Simulation summary

Within HSE06 + transition-state theory with a kT/h prefactor, a Si dangling bond (backed by three Si) near the interface of SiO2 on Si(001) (0.7 Å into the Si from interface 2, total charge 0, reaction: Si-F + H2O → Si-OH + HF) (remark: one path at one site in one model; not checked against measurements) is found to have a log10 of the zero-point-energy-corrected forward reaction frequency in Hz (s⁻¹) at 125 °C of -0.4, a log10 of the zero-point-energy-corrected forward reaction frequency in Hz (s⁻¹) at 400 °C of 5.3, a log10 k_−1 (k_−1 in s⁻¹, reverse step, ZPE-corrected) at 125 °C of 2.1 and a log10 k_−1 (k_−1 in s⁻¹, reverse step, ZPE-corrected) at 400 °C of 6.8. a Si dangling bond back-bonded to three O atoms near the interface of SiO2 on Si0.5Ge0.5(001) strained to Si (3.6 Å into the amorphous SiO2 from interface 2, total charge 0, reaction: Si-F + H2O → Si-OH + HF) was studied in r2SCAN + transition-state theory with a kT/h prefactor (remark: one path at one site in one model; not checked against measurements), where its log10 of the zero-point-energy-corrected forward reaction frequency in Hz (s⁻¹) at 125 °C equals -1.3 and its log10 of the zero-point-energy-corrected forward reaction frequency in Hz (s⁻¹) at 400 °C equals 4.7. a dangling bond of Si3≡Si• type near the Si(001)/HfSiO4 interface (0.5 Å into the Si from interface 2, the lower (001) face of Si against HfSiO4, total charge 0, reaction: Si-H + H2O → Si-OH + H2) was studied in HSE06 + transition-state theory with a kT/h prefactor (remark: one path at one site in one model; an end point may not be fully relaxed; not checked against measurements), where its log10 of the zero-point-energy-corrected forward reaction frequency in Hz (s⁻¹) at 125 °C equals -1.2, its log10 of the zero-point-energy-corrected forward reaction frequency in Hz (s⁻¹) at 400 °C equals 4.8, its log10 k_−1 (k_−1 in s⁻¹, reverse step, ZPE-corrected) at 125 °C equals -8.4 and its log10 k_−1 (k_−1 in s⁻¹, reverse step, ZPE-corrected) at 400 °C equals 0.5. a vacancy on an O site near the interface of SiO2 with polar-face 4H-SiC (structure model 3) (0.6 Å into the amorphous SiO2 from interface 2, the C face, (000-1), of 4H-SiC against SiO2, total charge 0, reaction: Si-C + HF → Si-F + H-C) was studied in r2SCAN + transition-state theory with a kT/h prefactor (remark: one path at one site in one model; may include a change elsewhere in the stack; not checked against measurements), where its log10 of the zero-point-energy-corrected forward reaction frequency in Hz (s⁻¹) at 125 °C equals -17.1, its log10 of the zero-point-energy-corrected forward reaction frequency in Hz (s⁻¹) at 400 °C equals -4.6, its log10 k_−1 (k_−1 in s⁻¹, reverse step, ZPE-corrected) at 125 °C equals -27.5 and its log10 k_−1 (k_−1 in s⁻¹, reverse step, ZPE-corrected) at 400 °C equals -10.8. silicon dangling bond with two Si neighbors and one O neighbor, near the interface between Si(001) and Al2O3 (0.6 Å into the Si from interface 1, the upper (001) face of Si against Al2O3, total charge -1, reaction: Si-H + H in a bond of the channel → bare Si + H2) was studied in HSE06 + transition-state theory with a kT/h prefactor (remark: one path at one site in one model; the bonds that change differ from those named; this method missed its lab check), where its log10 of the zero-point-energy-corrected forward reaction frequency in Hz (s⁻¹) at 125 °C equals -0.1, its log10 of the zero-point-energy-corrected forward reaction frequency in Hz (s⁻¹) at 400 °C equals 5.5, its log10 k_−1 (k_−1 in s⁻¹, reverse step, ZPE-corrected) at 125 °C equals 0.5 and its log10 k_−1 (k_−1 in s⁻¹, reverse step, ZPE-corrected) at 400 °C equals 5.8. Within RPBE + transition-state theory with a kT/h prefactor, the Si dangling bond with one Ge and two O back-bonds close to the interface between a SiO2 overlayer and Ge(001) (1.1 Å into the amorphous SiO2 from interface 2, total charge 0, reaction: Si• + H2 → Si-H + H) (remark: one path at one site in one model; the bonds that change differ from those named; the released atom ends up bonded, not free; an end point may not be fully relaxed; the path dips below its start; the same calculation in HSE06 missed its lab check) is found to have a log10 of the zero-point-energy-corrected forward reaction frequency in Hz (s⁻¹) at 125 °C of -8.2 and a log10 of the zero-point-energy-corrected forward reaction frequency in Hz (s⁻¹) at 400 °C of 0.6. A Si dangling bond (backed by two Si and one Ge, a model of the Pb1 centre) near the interface of SiO2/Si0.75Ge0.25(001) interface with the Si0.75Ge0.25 strained to Si (1.0 Å into the Si0.75Ge0.25 from interface 1, total charge 0, reaction: Si-F + H2O → Si-OH + HF) was studied in RPBE + transition-state theory with a kT/h prefactor (remark: one path at one site in one model; a higher saddle may be missing; not checked against measurements), where its log10 of the zero-point-energy-corrected forward reaction frequency in Hz (s⁻¹) at 125 °C equals -5.4, its log10 of the zero-point-energy-corrected forward reaction frequency in Hz (s⁻¹) at 400 °C equals 2.3, its log10 k_−1 (k_−1 in s⁻¹, reverse step, ZPE-corrected) at 125 °C equals -1.6 and its log10 k_−1 (k_−1 in s⁻¹, reverse step, ZPE-corrected) at 400 °C equals 4.5.